diamond cubic Si [Fd-3m], Ge on Si's site next to Pt on Si's site, net spin 0 μB at charge 0 and 1 μB at charge -1; HISS (remark: the spin is unsure; the pair isn't bound at some charges; other motions may carry the capture; the carrier changes its orbital on the way; such barriers missed their lab check, and real ones can be far lower); Marcus capture barrier (hole capture at charge -1) 1.42 eV
alpha-aluminum oxide [R-3c, no. 167], Te$_{\mathrm{O}}$ center, net magnetization 1 μB (q = +3), 0 μB (q = +2), metastable geometry for q = +2; DD-r2SCAN (remark: one charge is never the lowest (negative U); such barriers missed their lab check, and real ones can be far lower); Marcus capture barrier (electron capture at charge +3) 2.23 eV; Marcus capture barrier (hole capture at charge +2) 1.39 eV